Calculated properties

| formula | system | method | remark | result |
|---|---|---|---|---|
| the first intermediate in the aqueous oxidation of the Si-Si bond of Si(SiH3)F2-SiH3 (a cluster model of silicon) by HO2⁻ | 6 further explicit waters, etchant at 1 mol/L, multistep oxidation; at this point: adduct | ωB97M-V/SMD//B3LYP-D4 | - | Si-Si Wiberg bond order (bond to the leaving group) 0.91; intrinsic atomic orbital charge on the central Si 1.16 e; intrinsic atomic orbital charge on the leaving Si 0.31 e; Si-O Wiberg bond order (new bond) 0.37 |
| TS2 for the aqueous H$_2$O$_2$ oxidation of the Si-Si bond in the Si(SiH$_3$)F$_2$-SiH$_3$ silicon cluster | 6 further explicit waters, etchant at 1 mol/L, multistep oxidation; at this point: Si-O forms, Si-Si breaks, O-O breaks and 2 H transfers | ωB97M-V/SMD//B3LYP-D4 | - | Si-Si Wiberg bond order (bond to the leaving group) 0.65; intrinsic atomic orbital charge on the central Si 1.31 e; intrinsic atomic orbital charge on the leaving Si 0.26 e |
| TS-2 of aqueous OH⁻ attack cleaving the Si–Si bond in SiF$_3$-Si(OH)$_3$, a silicon cluster model | 3 further explicit waters, etchant at 1 mol/L, associative path; at this point: Si-Si breaks and H transfer | ωB97M-V/SMD//B3LYP-D4 | - | Si-Si Wiberg bond order (bond to the leaving group) 0.18; intrinsic atomic orbital charge on the central Si 2.04 e; intrinsic atomic orbital charge on the leaving Si 0.94 e |
| first transition state in the aqueous cleavage of the Si-Si bond of SiH3-SiH3 (a cluster model of silicon) by F⁻ | 1 further explicit water, etchant at 1 mol/L, associative path; at this point: Si-F forms | ωB97M-V/SMD//B3LYP-D4 | - | Si-Si Wiberg bond order (bond to the leaving group) 0.99; intrinsic atomic orbital charge on the central Si 0.49 e; intrinsic atomic orbital charge on the leaving Si 0.37 e; Si-F Wiberg bond order (forming bond) 0.17 |
| second intermediate in the aqueous oxidation of the Si-Si bond of Si(OH)3-Si(GeH3)3 (a cluster model of SiGe) by peracetic acid | 3 further explicit waters, etchant at 1 mol/L, multistep oxidation; at this point: adduct | ωB97M-V/SMD//B3LYP-D4 | - | Si-Si Wiberg bond order (bond to the leaving group) 0.82; intrinsic atomic orbital charge on the central Si 1.55 e; intrinsic atomic orbital charge on the leaving Si -0.13 e |
| second intermediate in the aqueous cleavage of the Si-Si bond of SiH(OSiH3)(SiH3)-SiH3 (a cluster model of silicon's native oxide) by F⁻ with NH4⁺ | 3 further explicit waters, etchant at 1 mol/L, its parts already together, associative path; at this point: with the bond broken and a new group on the center | ωB97M-V/SMD//B3LYP-D4 | - | Si-Si Wiberg bond order (bond to the leaving group) 0.25; intrinsic atomic orbital charge on the central Si 1.18 e; intrinsic atomic orbital charge on the leaving Si -0.21 e; Si-F Wiberg bond order (new bond) 0.54 |
| third transition state in the aqueous cleavage of the Si-Si bond of SiF3-SiF3 (a cluster model of silicon) by HF2⁻ | 3 further explicit waters, etchant at 1 mol/L, associative path; at this point: Si-Si breaks | ωB97M-V/SMD//B3LYP-D4 | - | Si-Si Wiberg bond order (bond to the leaving group) 0.07; intrinsic atomic orbital charge on the central Si 2.07 e; intrinsic atomic orbital charge on the leaving Si 0.99 e |
| first intermediate in the aqueous oxidation of the Si-Si bond of SiH2(NH2)-SiH3 (a cluster model of silicon-rich nitride) by HO2⁻ | 3 further explicit waters, etchant at 1 mol/L, multistep oxidation; at this point: with the bond whole | ωB97M-V/SMD//B3LYP-D4 | - | Si-Si Wiberg bond order (bond to the leaving group) 0.96; intrinsic atomic orbital charge on the central Si 0.71 e; intrinsic atomic orbital charge on the leaving Si 0.47 e |
| second transition state in the aqueous cleavage of the Si-Si bond of SiH3-SiH3 (a cluster model of silicon) by OH⁻ | 6 further explicit waters, etchant at 1 mol/L, associative path; at this point: Si-Si breaks | ωB97M-V/SMD//B3LYP-D4 | - | Si-Si Wiberg bond order (bond to the leaving group) 0.38; intrinsic atomic orbital charge on the central Si 0.87 e; intrinsic atomic orbital charge on the leaving Si -0.16 e |
| first activated complex in the wet oxidation of the Si-Si bond of silicon cluster SiH$_2$(SiH$_3$)-SiH$_3$ by H$_2$O$_2$ in aqueous solution | 1 further explicit water, etchant at 1 mol/L, multistep oxidation; at this point: Si-O forms | ωB97M-V/SMD//B3LYP-D4 | - | Si-Si Wiberg bond order (bond to the leaving group) 0.99; intrinsic atomic orbital charge on the central Si 0.19 e; intrinsic atomic orbital charge on the leaving Si 0.47 e |
| the first intermediate in the aqueous cleavage of the Si-Si bond of Si(SiH3)3-SiH3 (a cluster model of silicon) by OH⁻ | 3 further explicit waters, etchant at 1 mol/L, associative path; at this point: adduct | ωB97M-V/SMD//B3LYP-D4 | - | Si-Si Wiberg bond order (bond to the leaving group) 0.49; intrinsic atomic orbital charge on the central Si 0.31 e; intrinsic atomic orbital charge on the leaving Si -0.02 e; Si-O Wiberg bond order (new bond) 0.45 |
| initial transition state for cleaving the Si-Si bond of Si(SiH$_3$)F$_2$-SiH$_3$ (cluster model of Si) with aqueous OH⁻ | 4 further explicit waters, etchant at 1 mol/L, associative path; at this point: Si-O forms and 2 H transfers | ωB97M-V/SMD//B3LYP-D4 | - | Si-Si Wiberg bond order (bond to the leaving group) 0.94; intrinsic atomic orbital charge on the central Si 1.15 e; intrinsic atomic orbital charge on the leaving Si 0.35 e; Si-O Wiberg bond order (forming bond) 0.14 |
| intermediate in the aqueous oxidation of the Si-Si bond of SiHF-Si on an edge of a ten-atom cage cut from silicon and capped with H, as on a (100) face (a cluster model of silicon) by peracetic acid with HF | 3 further explicit waters, etchant at 1 mol/L, its parts already together, multistep oxidation; at this point: adduct | ωB97M-V/SMD//B3LYP-D4 | - | Si-Si Wiberg bond order (bond to the leaving group) 0.90; intrinsic atomic orbital charge on the central Si 0.77 e; intrinsic atomic orbital charge on the leaving Si -0.01 e; Si-O Wiberg bond order (new bond) 0.43 |
| first transition state in the aqueous oxidation of the Si-Si bond of Si(OH)3-SiH2BH3⁻ (a cluster model of boron-doped silicon) by HO2⁻ | 3 further explicit waters, etchant at 1 mol/L, multistep oxidation; at this point: Si-O forms | ωB97M-V/SMD//B3LYP-D4 | continuum solvation is poor at so high a charge | Si-Si Wiberg bond order (bond to the leaving group) 0.89; intrinsic atomic orbital charge on the central Si 1.48 e; intrinsic atomic orbital charge on the leaving Si 0.23 e; Si-O Wiberg bond order (forming bond) 0.22 |
| the first intermediate in the aqueous cleavage of the Si-Si bond of SiH(OH)-Si on an edge of a ten-atom cage cut from silicon and capped with H, as on a (100) face (a cluster model of silicon) by water (helped by H3PO4) | 3 further explicit waters, etchant at 1 mol/L, associative path; at this point: adduct | ωB97M-V/SMD//B3LYP-D4 | - | Si-Si Wiberg bond order (bond to the leaving group) 0.75; intrinsic atomic orbital charge on the central Si 0.91 e; intrinsic atomic orbital charge on the leaving Si -0.14 e |
| intermediate in aqueous HO$_2$⁻ oxidation of the Si-Si bond in the Si(OH)$_3$-SiH(SiH$_3$)$_2$ silicon cluster model | 3 further explicit waters, etchant at 1 mol/L, multistep oxidation; at this point: adduct | ωB97M-V/SMD//B3LYP-D4 | - | Si-Si Wiberg bond order (bond to the leaving group) 0.79; intrinsic atomic orbital charge on the central Si 1.55 e; intrinsic atomic orbital charge on the leaving Si -0.09 e |
| transition state in the aqueous oxidation of the Si-Si bond of SiH2F-SiH3 (a cluster model of silicon) by H2O2 with HCl | 3 further explicit waters, etchant at 1 mol/L, its parts already together, one-step oxidation; at this point: 3 Si-O bonds form, Si-Si breaks, O-O breaks and 2 H transfers | ωB97M-V/SMD//B3LYP-D4 | - | Si-Si Wiberg bond order (bond to the leaving group) 0.76; intrinsic atomic orbital charge on the central Si 1.02 e; intrinsic atomic orbital charge on the leaving Si 0.35 e |
| first reaction intermediate for OH⁻(aq) cleaving the Si-Si bond of Si(SiH$_3$)$_2$(OH)-SiH$_3$ (a silicon cluster model) | no further explicit waters, etchant at 1 mol/L, associative path; at this point: adduct | ωB97M-V/SMD//B3LYP-D4 | - | Si-Si Wiberg bond order (bond to the leaving group) 0.90; intrinsic atomic orbital charge on the central Si 0.84 e; intrinsic atomic orbital charge on the leaving Si 0.27 e |
| first intermediate in the aqueous cleavage of the Si-Si bond of SiF2-Si on an edge of a ten-atom cage cut from silicon and capped with H, as on a (100) face (a cluster model of silicon) by HF2⁻ with NH4⁺ | 3 further explicit waters, etchant at 1 mol/L, its parts already together, associative path; at this point: adduct | ωB97M-V/SMD//B3LYP-D4 | - | Si-Si Wiberg bond order (bond to the leaving group) 0.91; intrinsic atomic orbital charge on the central Si 1.24 e; intrinsic atomic orbital charge on the leaving Si -0.01 e |